Calculated properties

Task: estimate the revPBE result for YSc3InN5 in Cmmm.
Answer: conduction-band effective mass 0.30 m_0

Task: estimate the DFT (LDA) result for Ga2PAs in Cmm2.
Answer: conduction-band effective mass 0.06 m_0

Q: What does GFN1-xTB (tight binding) give for B5NP4 in Cm (-2% uniaxial strain along [010])?
A: The conduction-band effective mass is 0.62 m_0.

Q: What does r²SCAN+D3(BJ) give for BiSbSTe2 in R3m?
A: The conduction-band effective mass is 0.52 m_0.

Q: What does DFT (PBE) give for Cd2STe in P-4m2?
A: The conduction-band effective mass is 0.06 m_0.

Q: What does SCAN give for Sr2HfTiO6 in Pmm2 (-1.5% biaxial strain in the (001) plane)?
A: The conduction-band effective mass is 1.79 m_0.

Q: What does DFT (LDA) give for Na2WO4 in Fd-3m (-3% uniaxial strain parallel to [111])?
A: The conduction-band effective mass is 0.52 m_0.

Task: estimate the DFT (LDA) result for Li3PS2Se2 in Fmm2 (remark: doubtful: it relaxed to a cell whose proportions differ from the given one's by over 8%).
Answer: conduction-band effective mass 0.56 m_0

Q: What does r²SCAN+rVV10 give for WMo3Te8 in Imm2 (remark: doubtful)?
A: The conduction-band effective mass is 0.55 m_0.

Q: What does DFT (PBEsol) give for MgPbO2 in Amm2 ((010) in-plane biaxial strain of -1.5%)?
A: The conduction-band effective mass is 0.40 m_0.

Experiment gives In2O3 (Ia-3) an electron mass of 0.3 m_e (density-of-states).
Q: What does DFT (r2SCAN) give for Rh2O3(III)-type In2O3?
A: The conduction-band effective mass is 0.18 m_0.

Task: estimate the DFT (LDA) result for GaAlB2N4 in Amm2 (uniaxial [100] strain of +2%, laterally clamped) (remark: doubtful).
Answer: conduction-band effective mass 0.47 m_0

Q: What does DFT (PBE) give for GeZr2SiO8 in Cmm2?
A: The conduction-band effective mass is 0.83 m_0.

Q: What does DFT (r2SCAN) give for Ca4HfN4 in P-1 ((100) in-plane biaxial strain of +2%)?
A: The conduction-band effective mass is 0.41 m_0.

Task: estimate the DFT (PBEsol) result for Ba3ZrTi2O9 in Pmm2 (-2% uniaxial strain parallel to [001]).
Answer: conduction-band effective mass 0.75 m_0

Task: estimate the DFT (PBEsol) result for B5AlP4As2 in Cm.
Answer: conduction-band effective mass 0.31 m_0

Task: estimate the DFT (PBEsol) result for WTeMoO9 in P3m1 (+4.5% shear strain between [0001] and [1-100]) (remark: doubtful).
Answer: conduction-band effective mass 0.87 m_0

Q: What does DFT (r2SCAN) give for Ge2Sc2Te5 in P-3m1 (remark: doubtful)?
A: The conduction-band effective mass is 0.58 m_0.

Q: What does AM05 give for MgGaAlSe4 in I-4 (under an applied pressure of 1 GPa)?
A: The conduction-band effective mass is 0.21 m_0.

Q: What does DFT (PBE) give for a 2D sheet of ZrTi3S8 (remark: doubtful: the gap is so narrow that the bands may be inverted)?
A: The conduction-band effective mass is 0.47 m_0.

Q: What does vdW-DF2 give for AlB3N4 in Pmm2 (under an applied pressure of 1.5 GPa)?
A: The conduction-band effective mass is 1.00 m_0.

Task: estimate the PW91 result for ScZnAlO4 in R3m ((0001) biaxial strain, ε∥ = -3.6%, ε⊥ = 0).
Answer: conduction-band effective mass 0.45 m_0

Task: estimate the DFT (r2SCAN) result for Ti3N2O3 in Cm (+1% biaxial strain in the (010) plane, other dimensions held).
Answer: conduction-band effective mass 0.97 m_0

Task: estimate the DFT (PBEsol) result for La5LuO9 in P3m1.
Answer: conduction-band effective mass 1.10 m_0